compound  symmetry  theory  calculated band gap [eV]
RbZnSbCl6  P312  DFT-HSE06  4.24